Calculated properties

Formula  Symmetry  Method  Result
KBaVCl6  P-31c  r2SCAN+U+rVV10  V/N 29.6 A^3/atom
Cr3(PO4)4  Cccm  r2SCAN+U+rVV10  first-neighbor distance r(P–O) 1.48 Å; first-neighbor distance r(Cr–O) 1.80 Å
Tm2CrS4  Pca21  DFT-r2SCAN  CBM effective mass 0.64 m_0
FeAlAm3S7  P63  DFT-r2SCAN  ρλ along the worst axis 120 ×10⁻¹⁶ Ω m²; degree of transport spin polarisation 100 %
RbLiMgO2  C2/m  DFT-r2SCAN  me* (DOS) 0.43 m_0; conduction band effective density of states Nc at 300 K 7e+18 cm⁻³; energy offset of the second conduction band from the first 1.63 eV; hole mass 6.0 m_0; hole DOS effective mass 13 m_0; valence-band effective DOS at 300 K 1.2e+21 cm⁻³
Fe7Ni2  P-3m1  DFT-r2SCAN  real part ε1 of the complex permittivity for 633 nm light -7.6; absorptive part ε2 of the complex permittivity for 633 nm light 19
C16H22N8NiO10  P-1  r2SCAN+rVV10  effective mass mn* for electrons 12° away from the a axis 3.7 m_0; effective mass of electrons at an angle of 13° to [01−1] 18 m_0; effective mass of electrons at an angle of 20° to [111] 26 m_0
Y2NbIr4Ge3  P-4m2  DFT-r2SCAN  density of electronic states at εF 0.56 per eV per atom
K3ScPu2S6  C2/m  r2SCAN+rVV10  electric field gradient (EFG) Vzz at scandium nuclei 0.32 ×10²¹ V/m²; scandium electric field gradient (EFG) asymmetry parameter 0.18; magnitude of the Sc quadrupole coupling constant 1.70 MHz; highest ν_NQR(Sc) 0.362 MHz
C12H34B12N4  P-1  r2SCAN+rVV10 shifted to the HSE06 gap  direct absorption edge (α = 1 μm⁻¹) 5.84 eV; calculated onset–gap separation (E_onset − E_gap) 0.04 eV; direct absorption edge (α = 10 μm⁻¹) 5.87 eV; direct-transition absorption coefficient α(589 nm) 0.00 per μm; photovoltaic efficiency limit of a 0.5 μm film from direct optical transitions 0.0 %
CsLiBaF4  Cmcm  DFT-HSE06  calculated E_gap 8.23 eV
yttrium zirconate (Y2Zr2O7)  P21  DFT-r2SCAN  V/N 13.2 A^3/atom
Y2MgMnO6  P21/c  r2SCAN+U  B/G ratio 1.78; vl 7.65 km s⁻¹; transverse sound velocity 4.33 km s⁻¹; mean sound velocity vm 4.82 km s⁻¹; Debye temperature (ΘD) 648 K; minimum lattice thermal conductivity κ_min 1.8 W/(m K)
MnAu8  I4/mmm  DFT-r2SCAN  ρλ along the worst axis 12.5 ×10⁻¹⁶ Ω m²
cesium tellurite (Cs2TeO3)  P321  r2SCAN+rVV10 shifted to the HSE06 gap  direct absorption edge (α = 1 μm⁻¹) 4.86 eV; calculated onset–gap separation (E_onset − E_gap) 0.17 eV; direct absorption edge (α = 10 μm⁻¹) 4.90 eV; direct-transition absorption coefficient α(589 nm) 0.00 per μm; photovoltaic efficiency limit of a 0.5 μm film from direct optical transitions 0.0 %
C20H34N6NiO4  P-1  r2SCAN+rVV10  C24 1.5 GPa; C25 0.2 GPa; C26 -2.0 GPa; C34 -4.2 GPa; C35 18.3 GPa; C36 -2.1 GPa
Ag2SnSe3  Fdd2  r2SCAN+rVV10  electron occupation of the 4d subshell per silver atom 9.8; silver 4d band centre (filled states only, valence band top at zero) -3.61 eV; electron occupation of the 5s subshell per tin atom 1.3; tin 5s band centre (filled states only, valence band top at zero) -8.40 eV; electron occupation of the 5p subshell per tin atom 2.1; electron occupation of the 4p subshell per selenium atom 4.6
NaSc3(H2PO3)6(HPO3)2  P-1  DFT-r2SCAN  average Bader volume of Na 8.5 Å3; average Bader volume of Sc 8.3 Å3; average Bader volume of H 6.5 Å3; average Bader volume of P 3.8 Å3; average Bader volume of O 17.4 Å3
C7H5ONS  P21  r2SCAN+rVV10  energy above hull (E_hull) 226 meV per atom; cohesive energy 5.19 eV per atom; D_calc 1.59 g/cm³
Mg14ZnSn  Amm2  DFT-r2SCAN  width of the energy range where the principal components of Re ε differ in sign 0.00 eV; mean ε2 over 800–2500 nm (interband only, no Drude term) 84
Ca3Ag3Zn  C2/m  DFT-r2SCAN  density of electronic states at εF 0.49 per eV per atom
PtCuAg  I4mm  DFT-r2SCAN  imaginary dielectric function ε2 (interband only) at 0.5 eV 23; imaginary dielectric function ε2 (interband only) at 0.75 eV 25; imaginary dielectric function ε2 (interband only) at 1 eV 20; imaginary dielectric function ε2 (interband only) at 1.25 eV 19; imaginary dielectric function ε2 (interband only) at 1.5 eV 16; imaginary dielectric function ε2 (interband only) at 2 eV 20
YPd15Bi4  P4/mmm  DFT-r2SCAN  Fermi-level density of states g(EF) in the presence of SOC 0.61 per eV per atom
Ba2TaOS3  Immm  DFT-r2SCAN  ρλ along the worst axis 757 ×10⁻¹⁶ Ω m²